First-principles data

compound	space group	method	result
AlPTe2Se2	P1	MACE-MPA-0 (machine-learned potential)	G_Hill 9.68 GPa; VRH Young's modulus 24.72 GPa; polycrystalline Poisson's ratio ν (Hill average) 0.277; longitudinal wave velocity of the polycrystalline aggregate 2.749 km/s; v_t (polycrystal) 1.526 km/s; elastic-constant Debye temperature T_D 160.4 K
ordered Zn0.2Cd0.8S	I-4	PET-MAD-S 1.6 (machine-learned potential)	G_Hill 18.45 GPa; VRH Young's modulus 50.47 GPa; c11 82.96 GPa; c12 50.28 GPa; c13 56.88 GPa; c33 77.00 GPa